Simulation summary

| Crystal | Symmetry | Case | Method | Remark | Result | expt. |
|---|---|---|---|---|---|---|
| tetragonal AuTaHf | P4/nmm | - | DFT (r2SCAN) | - | near-Fermi-level density of states (DOS, window half-width ≈ 0.2 eV) 0.747 states/eV per atom | - |
| trigonal PtSn3S6Se2 | P3m1 | P at the Se position (PSe) (next to 3 Pt), sublattice concentration 1/6 | rVV10 | - | calculated energy gap between occupied and unoccupied states 0.000 eV | - |
| rhombohedral Al2BiLaO6 | R3 | Ti at the Bi position (TiBi), sublattice concentration 1/4 | SevenNet-l3i5 (machine-learned potential) | - | substitution energy E_sub -3.04 eV | - |
| orthorhombic GeS2 | Fdd2 | (010) face, 15.0-Å-thick slab | hybrid DFT (HSE06) | - | calculated bandgap 2.73 eV | bulk GeS2 (amorphous): optical gap = 3.07 eV |
| monoclinic ReMo2SSe5 | Cm | - | rVV10 | - | average volume per atom 20.6 Å^3/atom | - |
| tetragonal Zr2ScMgC | P4/mmm | Mn at the Mg position (MnMg), sublattice concentration 1/8 | DFT (LDA) | - | near-Fermi-level density of states (DOS, window half-width ≈ 0.4 eV) 0.807 states/eV per atom; spin polarization around the Fermi energy -3.99 %; total spin moment per cell 3.645 Bohr magnetons; largest local spin magnetic moment μ_spin 3.871 Bohr magnetons | - |
| rhombohedral Bi2Ag3Rb2Cs | R-3m | Hg at the Ag position (HgAg), sublattice concentration 1/12 | DFT-PBEsol | doubtful: the k-mesh, or the interpolation on it, may be too coarse | substitution energy E_sub 0.14 eV | - |
| trigonal InYSe3 | P3m1 | two-dimensional (2D) nanosheet, 1L | rSCAN | doubtful | electron affinity χ 6.40 eV | - |